Computed values

HSE06 (VASP, unrelaxed, k points: 2) predicts that B substituting for Si in plane 4 (site 1, 4 Si neighbors) at the a-Ti₀.₅₀Si₀.₅₀/Si interface, sample 26 has a segregation energy from the bulk of -0.98 eV and a shift of the electron barrier of 0.732 eV. r2SCAN (VASP, unrelaxed) gives an amorphous Ti₀.₅₀Si₀.₅₀ contact on Si (wide sample 7) with As in place of the Si atom at site 23 in the film (adjacent to 7 Ti and 2 Si) a segregation energy from the bulk of -0.17 eV and a shift of the electron barrier of -0.004 eV. HSE06 + SOC gives P for Si in plane 4 (site 7, with 4 Si as neighbours) at a contact of amorphous Ti0.50Si0.50 on Si, wide sample 5 a segregation energy from the bulk of -0.5 eV and a shift of the electron barrier of -0.521 eV.